Calculated properties

[HSE06+D3(BJ)] Ga2 S4 Se1 (space group C2/m): mean atomic volume = 21.0 Å^3/atom
[PET-MAD-S 1.6 (machine-learned potential)] As1 Ge5 W3 (space group C2): mean atomic volume = 15.0 Å^3/atom
[SevenNet-0 (machine-learned potential)] Ba2 Cr1 Nb1 O5 S1 (space group I4mm) (remark: not the ground state): mean atomic volume = 15.2 Å^3/atom
[HSE06] Ge5 Pb3 (space group Amm2), (010) biaxial strain, ε = +2.25%: mean atomic volume = 30.2 Å^3/atom
[PBE0] Cd1 Hg1 Se4 Zn2 (space group P-42m): mean atomic volume = 26.0 Å^3/atom
[MS-PBEl] Ba1 Si3 Zn1 (space group I4mm): mean atomic volume = 20.5 Å^3/atom
[PET-MAD-S 1.6 (machine-learned potential)] Au3 Si1 Sr2 (space group Pmm2): mean atomic volume = 25.2 Å^3/atom
[OFR2] Mo1 N2 (space group P-6m2), (0001) biaxial strain, ε = -1%: mean atomic volume = 9.3 Å^3/atom
[HSE06] cubic perovskite BaOsO3: mean atomic volume = 12.7 Å^3/atom
[Stillinger-Weber (force field)] Cd1 Hg2 S3 Te1 Zn1 (space group Amm2): mean atomic volume = 25.8 Å^3/atom
[HSE06+D3] ordered GaTe0.5Se0.5 (space group P-6m2), -1.2% [11-20] uniaxial strain: mean atomic volume = 27.6 Å^3/atom
[PET-OMat-S (machine-learned potential)] MgScSe2 (space group R-3m): mean atomic volume = 20.8 Å^3/atom
[LDA] C1 Li1 Sc1 (space group F-43m), +2% [111] uniaxial strain: mean atomic volume = 11.9 Å^3/atom
[PBEsol] Ag1 Co1 Zr4 (space group P4/mmm): mean atomic volume = 19.1 Å^3/atom
[PBEsol] Cs2InBiI6 (space group R-3): mean atomic volume = 47.0 Å^3/atom
[MACE-MPA-0 (machine-learned potential)] Ni1 P1 Si1 (space group F-43m): mean atomic volume = 13.7 Å^3/atom